| Formula | Symmetry | Functional | Formation energy referenced to the P321 phases of ZrSiO$_4$ and TiSiO$_4$ [meV/atom] |
|---|---|---|---|
| O$_8$Si$_2$TiZr | P3 | PET-MAD-S 1.6+D3(BJ) (machine-learned potential) | -2.040 |